Al2SbAs (P-4m2), Re on Al's site, an ordered alloy by DFT-HSE06 -> shortest Re–As bond length, q = +1 2.42 angstrom, displacement of Re from the lattice site in charge state +1 0.13 angstrom, shortest Re–As bond length, q = 0 2.42 angstrom, displacement of Re from the lattice site in charge state 0 0.08 angstrom